Computed values

Crystal & Symmetry & System & Theory & Remark & Result \\
\hline
the gas-phase dissociation TiCl2(NMe2)2⁺ → TiCl2(NMe2) + NMe2⁺ & - & - & ωB97M-V//ωB97X-D3(BJ) & not checked against measurements; a ground state's spin is unsure; the ion is taken intact, though it has a lower isomer & dissociation energy (T = 0 K) 3.88 eV \\
β-Si3N4(0001) precovered with 6.0 F/nm² and 6.0 NH/nm², with 1.3 N/nm² each then replaced by 3 F & - & reaction N(surface) + 3 HF(g) → 3 F(surface) + NH3(g), periodic surface cell, 1.50 nm² in area & RPBE//r2SCAN+rVV10 & not checked against measurements; a rebuilt layer, which a real surface needn't reach & average reaction energy from zero to this coverage -1.62 eV; avg. reaction energy, initial coverage 0.7 nm⁻², final coverage as stated -1.12 eV \\
one Cr atom on a free-standing 1H-MoS2 sheet with a MoS3 vacancy complex cut from the top side, three S neighbours of the missing Mo being absent & - & activated state for permeation through the membrane & r2SCAN+rVV10 & - & E_def(sheet) 1.31 eV \\
reaction Ru(CH2CHCHCH2)(PhEt)* → Ru(CH2CHCHCH2)* + PhEt* on Ru(10-15) & - & PhEt: ethylbenzene & harmonic transition-state theory on optB88-vdW//rev-vdW-DF2 & the same calculation in rev-vdW-DF2 missed its lab check on barriers; the path may rise further; only an estimate, as no saddle converged & log₁₀ of the forward rate constant kf (s⁻¹) at 200 °C 11.4; log₁₀ of the forward rate constant kf (s⁻¹) at 300 °C 11.6; log₁₀ of the forward rate constant kf (s⁻¹) at 400 °C 11.7; log10 of the reverse reaction rate per site in s⁻¹ at unit coverages and 300 °C -1.1; reactive sticking coefficient at 300 °C (log10) 0.0 \\
transition state in the aqueous cleavage of the As-O bond of As(OH)2-OAs(OH)2 (a cluster model of the native oxide of a III-V compound of As) by H2O2 (keeping its O-O bond) & - & 3 further explicit waters, etchant at 1 mol/L, direct path with no adduct; at this point: As-O forms, As-O breaks and H transfer & ωB97M-V/SMD//B3LYP-D4 & - & As–O(leaving group) Wiberg bond index 0.08; IAO net charge q(As) of the central atom 1.34 e; q_IAO(leaving O) -0.83 e; Wiberg bond index of the forming As–O bond 0.41 \\
one Mn atom on free-standing monolayer 1H-WS2 with O in place of one S of the upper face & - & - & RPBE on r2SCAN+rVV10 geometries & the same calculation in r2SCAN+rVV10 missed its lab check & Eb at the lowest-energy site, relative to the free atom (positive = bound) 0.32 eV; saddle-point energy for permeation relative to the free atom 3.17 eV; lowest-energy-site energy with respect to an adatom on the pristine monolayer -0.37 eV; ΔETS for passing through the sheet (ref. adatom on pristine sheet) 3.12 eV \\
PbS & No. 225 & shear displacement of 1/2[1-10] across the (111) slip plane & PBEsol on r2SCAN geometries & not checked against measurements; the crystal is soft or unstable, so it depends on the cell's height & unstable stacking energy, atoms relaxed laterally as well as along the fault normal 358 mJ/m² \\
pristine NiAl (110) facet & - & surface Al atom (bonded to 6 Ni and 4 Al, and to N and Si of the adsorbate; level with the adsorbate-free surface's top heavy atom) beside reacted trisilylamine (split into H7NSi3 (on Al and Ni) and 2 × H (on Ni)), coverage 1.08 × 10¹⁴ cm⁻² & RPBE ΔSCF on r2SCAN+rVV10 geometries & its lab check passed, but had no case like this; its calibration, in a metal, may not carry over; other products may be lower & Al 2p3/2 binding energy (referenced to the Fermi level, calibrated to one measured line) 73.07 eV \\
CoAl & Pm-3m & free-standing 0.42 nm thick (100) film, 3 atomic layers, both faces Al-terminated & r2SCAN on rescaled PBEsol geometries & - & N(EF) 0.330 states/(eV atom) \\
gaseous MgCp(hmds) & - & hmds: bis(trimethylsilyl)amido & PBE0-D3(BJ) & - & minimum Mg-C distance from the central atom to a ligand 2.306 Å; maximum centre–ligand Mg–C bond distance 2.310 Å; coordination bond length Mg-N, central atom to ligand 1.924 Å; IAO net atomic charge on the central magnesium atom 1.70 e; QTAIM charge on the central Mg 1.70 e \\
Al_Ga + H near the interface of amorphous Al2O3 on amorphous InGa3Zn2O8 & - & 0.3 Å from interface 1 on the amorphous InGa3Zn2O8 side & r²SCAN & one site in one model; not checked against measurements & energy gain on capture of a free H atom (positive if bound), Fermi level at the a-InGa3Zn2O8 valence band maximum 4.69 eV; E_bind of H (isolated-atom reference, positive = stable against loss of the atom), EF at mid-gap of amorphous InGa3Zn2O8 3.84 eV; energy gain on capture of a free H atom (positive if bound), Fermi level at the a-InGa3Zn2O8 conduction band minimum 2.98 eV \\
amorphous In2O3 & - & O atom (bonded to 3 In; to 4 In without the defect; 2.42 Å from the defect) at an O vacancy holding two H (charge 0; as two H on metals; the missing O was bonded to 4 In; nearest metals In at 1.8 Å, In at 2.4 Å, In at 2.5 Å, In at 3.1 Å and In at 3.7 Å) & HSE06 on r2SCAN geometries & such values missed their lab check; a learned potential made the glass & electric quadrupole coupling constant C_Q of the O-17 nucleus 5.84 MHz \\
Rh on Pt's site in free-standing monolayer 1T-PtS2 & - & - & HSE06 & such sites, shapes and spins missed their lab check & dNN(Rh–S), q = -1 2.37 Å; QB(Rh) at q = -1 0.61 e \\
a Si dangling bond (backed by two Si and one O) near the interface of HfO2/SiO2 on Si(001) & - & 0.5 Å into the Si from interface 4, the lower (001) face of Si against SiO2, total charge 0, reaction: Si-H + H2S → Si-SH + H2 & HSE06 & one path at one site in one model; not checked against measurements & IS energy vs. isolated neutral passivated site + H2S(g) -0.25 eV; energy of the transition state with respect to a lone neutral passivated site and a free H2S molecule 1.42 eV \\
bare Mo(110) & - & reaction MoCl5 → MoCl4* + Cl* at a full inhibitor layer of ethanethiol (bound by EtSH → C2H5S* + ½ H2; 5.9 per nm²), less one molecule per cell,, 1.54 nm² cell & r2SCAN+rVV10 & an unconfirmed saddle; the inhibitors move aside, over an unknown barrier & reacting Mo-Cl distance at the transition state (shorter of two) 2.59 Å; longer of the two reacting Mo-Cl distances at the TS 2.68 Å; distance between the two reacting molybdenum atoms at the transition state 3.33 Å \\
Ga-doped wurtzite Al0.75Sc0.25N with Ga on 8.33% of cation sites & - & (0001)-oriented film at -1% epitaxial strain, biaxial, one Al32Sc12Ga4N48 special quasirandom structure, uniform switching through the hexagonal layered (h-BN-type) phase & r2SCAN+rVV10 & not checked against measurements & barrier height for polarization switching 381.5 meV per formula unit; total energy change on polarization reversal with the dopant configuration frozen 5.5 meV per formula unit \\
parallel bilayer of ZrSe2 sliding from AbC AbC to AbC BcA stacking & - & anion positions in capital letters, lowest atomic plane first & LDA & not checked against measurements & lattice const. (fixed to the 1L value) 3.709 Å \\
the reaction AlHI* → AlI* + H* on Al/Sc-terminated Al3Sc(111) & - & - & harmonic transition-state theory on optB88-vdW//rev-vdW-DF2 & the same calculation in rev-vdW-DF2 missed its lab check on barriers; no saddle, as the path falls straight to the products & log₁₀ of the forward rate constant kf (s⁻¹) at 200 °C 8.8; log₁₀ of the forward rate constant kf (s⁻¹) at 300 °C 9.6; log₁₀ of the forward rate constant kf (s⁻¹) at 400 °C 10.1; log10 of the reverse reaction rate per site in s⁻¹ at unit coverages and 300 °C 8.5 \\
amorphous InGaZnO4 & - & Ga atom (bonded to 4 O; 3.18 Å from the defect) at an O vacancy holding one H (charge +1; as H on metal; the missing O was bonded to 2 Ga and 1 Zn; nearest metals Zn at 2.2 Å, Ga at 2.2 Å, Ga at 2.4 Å, Zn at 2.8 Å and Ga at 3.2 Å) & LAK on r2SCAN geometries & such values missed their lab check; a learned potential made the glass & ⁷¹Ga quadrupolar coupling constant C_Q -18.2 MHz \\
oxygen vacancy (V_O) close to the interface between amorphous HfO2 and amorphous InGa3Zn2O8 & - & 2.5 Å into the amorphous InGa3Zn2O8 from interface 1, total charge 0, reaction: the O vacancy + H2 → 2 H on its cations & r²SCAN & one path at one site in one model; only H's modes are counted; not checked against measurements & ΔZPE of the forward barrier for H -0.051 eV; ΔE_ZPE‡ (forward, D) -0.036 eV; ZPE correction to the reverse activation energy (H) -0.044 eV; change in reverse barrier height due to zero-point energy, D case -0.031 eV; zero-point energy contribution to ΔE of reaction, with hydrogen -0.007 eV; zero-point energy correction to the reaction energy, with deuterium -0.005 eV \\
W in place of Ga with additional F near the interface of amorphous SiO2 atop amorphous InGaZnO4 in model 2 & - & 2.5 Å from interface 1 on the amorphous InGaZnO4 side & HSE06 & one site in one model; includes a wider rearrangement of the stack; not checked against measurements & energy required to remove the F atom to a free neutral atom at fixed defect charge +2 4.73 eV; energy gain on capture of a free F atom (positive if bound), Fermi level at the a-InGaZnO4 valence band maximum 1.77 eV; E_bind of F (isolated-atom reference, positive = stable against loss of the atom), EF at mid-gap of amorphous InGaZnO4 3.08 eV; energy gain on capture of a free F atom (positive if bound), Fermi level at the a-InGaZnO4 conduction band minimum 4.42 eV \\
C2H2 on the Co/Si-terminated (100) surface of CoSi & - & - & r2SCAN+rVV10//rev-vdW-DF2 & the same calculation in rev-vdW-DF2 missed its lab check; the slab's lower magnetic state isn't used & binding energy to the surface (negative if bound) -2.26 eV; E_form using CH4 gas and H2 gas as references 2.65 eV \\
bare Cu(100) surface & - & surface Cu atom (bonded to H and 8 Cu, and to Si of the adsorbate; 0.1 Å above the adsorbate-free surface's top heavy atom; Cu-Cu 2.47 to 2.68 Å, Cu-adsorbate Si 2.38 Å; one of 2 alike) beside reacted SiH4 (split into SiH2 (on Cu) and 2 × H (on Cu)), coverage 0.99 × 10¹⁴ cm⁻² & RPBE ΔSCF on r2SCAN+rVV10 geometries & its lab check passed, but had no case like this; other products may be lower & Cu 2p3/2 binding energy (referenced to the Fermi level, calibrated to one measured line) 933.06 eV; Cu 2p3/2 CLS relative to the substrate component 0.25 eV \\
an interstitial O2 molecule in amorphous In-Ga-Zn oxide (In:Ga:Zn = 5:1:6) & - & at a site beside a void where it rests at charge 0 as a triplet O2 molecule, with O bonded to no metal, and O bonded to no metal, Fermi level at the conduction band minimum, against O2 gas & r²SCAN & a learned potential made the glass; not checked against measurements, and a related check on crystals missed; without dispersion; one site in one model; in a larger cell the conduction band may take its electrons & energy of formation for charge state -2 0.31 eV \\
monoclinic ZrO2 & P21/c & vacancy of O, on the O site with 3 Zr neighbours at a mean 2.09 Å, net spin 0 μB at charge +2 and 1 μB at charge +1 & HISS & from an extrapolated curve; such barriers missed their lab check, and real ones can be far lower & classical activation energy for electron capture at charge +2, from the CC diagram 0.10 eV \\
amorphous oxide of In and Zn in the atomic ratio 1:1 & - & hydroxyl's O at interstitial H (charge -1; with two electrons trapped on metals) & r2SCAN ΔSCF & a learned potential made the glass; without the cell's charged background, about 0.2 eV higher per unit of positive charge; most sites may ionize in a larger cell; some sites aren't minima in HSE06; most sites include a lasting rearrangement of the glass; most sites are probably less stable than at charge +1 & O 1s XPS binding-energy shift from the element's mean in the defect-free film (16-site average) 1.06 eV; minimum ΔEB(O 1s) over 16 sites, referenced to the mean for O in the defect-free film 0.10 eV; maximum ΔEB(O 1s) over 16 sites, referenced to the mean for O in the defect-free film 1.78 eV; ΔBE(O 1s) vs. the defect-free film's O mean, avg. of the 6 sites bonded to 2 In + 1 Zn 1.00 eV; mean shift in O 1s core-electron binding energy (ΔCEBE) across the 5 sites whose first coordination shell is 3 In, measured from the O average in the defect-free film 1.37 eV \\
RuSi & No. 221 & Ru-rich by 0.2 at.% & r2SCAN + dilute-defect thermodynamics & this method missed its lab check on diffusion in compounds; may depend on the cell's size & effective activation energy for diffusion via the Si antisite-vacancy pair at 300 °C (formation + migration) 6.96 eV \\
HfF4 + SiH2Cl2 → HfHF3 + SiHCl2F (gas-phase ligand exchange) & - & - & ωB97X-D3(BJ) & - & reacting Hf-F bond length in reactant 1 1.90 Å; BO_Mayer(Hf–F) of the reacting bond in reactant 1 0.98; net charge on the Hf atom in reactant 1 by Hirshfeld partitioning 1.07 e; reacting Si-H bond distance in reactant 2 1.47 Å; Mayer's bond order for the reacting silicon-hydrogen bond in the second-listed reactant 0.94; Hirshfeld charge of the silicon atom in the second reactant 0.35 e \\
TiN(100) (clean surface) & - & reaction [C4H9S]* + WF6 → F* + [C4H9S]WF5 at a full inhibitor layer of butanethiol (bound by BuSH → C4H9S* + ½ H2; 5.6 per nm²), A = 1.78 nm², P = 10 Pa & transition-state theory on optB88-vdW//r2SCAN+rVV10 & not checked against measurements; from a constrained structure, not a true saddle; in the adsorbed product the ligand only bridges to the surface; its electronic state is in doubt; other bonds change too; the constraint may raise the top; the reference layer relaxed to a lower form; the top may be a constrained point on the way into the layer; with estimated vibrations & log10 of the site-normalised net rate (s⁻¹) at 250 °C, parallel reactions not considered -13.5; log10 of the site-normalised net rate (s⁻¹) at 400 °C, parallel reactions not considered -10.7; log10 of the site-normalised net rate (s⁻¹) at 550 °C, parallel reactions not considered -8.9 \\
4H-SiC & - & Cr on the C site, site 2a, first coordination shell 4 × Si, average site–Si distance 1.89 Å & r2SCAN with HSE06 band edges & this method missed its lab check on levels & zero-phonon line for hole capture in charge state 0 2.14 eV; lattice reorganization energy λ (h⁺ capture, initial q = 0) 0.51 eV; mean energy of the phonons coupled to hole capture by a centre of charge 0 63 meV; lower bound to the Huang-Rhys S factor for hole capture at a centre in charge state 0 8.1; classical NMP hole-capture barrier (initial charge state 0) 1.29 eV; 300 K emission peak width (FWHM) for capture of a VBM hole by the 0 charge state 0.46 eV \\
product complex of the vapor-phase ligand redistribution Ga(CH3)3 + BCl3 → Ga(CH3)2Cl + BCl2CH3 & - & singlet state & PBE0-D3(BJ)//ωB97X-D3(BJ) & not checked against measurements & H − H(separated reactants) at 298 K -133.6 kJ/mol \\
OH-terminated SiO2(101) (α-cristobalite, single silanols, 4.9 OH nm⁻²) & - & etch step (*O)SiF3 + HF(g) → *OH + SiF4(g) (HF breaking the last Si-O back bond), simulation box with 1.63 nm² in-plane area & transition-state theory on HSE06-D3(BJ)//r2SCAN+rVV10 with a CCSD(T) cluster correction & r2SCAN+rVV10 missed its lab check on barriers & log base 10 of the number of barrier crossings per second per open site from the gas at 25 °C and 1 Torr -11.6; log base 10 of the number of barrier crossings per second per open site from the gas at 250 °C and 1 Torr -5.7; log base 10 of the number of barrier crossings per second per open site from the gas at 600 °C and 1 Torr -2.5; log10 of the rate constant in s⁻¹ for passage from the adsorbed state through the TS at 25 °C -10.0; log10 of the rate constant in s⁻¹ for passage from the adsorbed state through the TS at 250 °C -0.5; log10 of the rate constant in s⁻¹ for passage from the adsorbed state through the TS at 600 °C 4.6 \\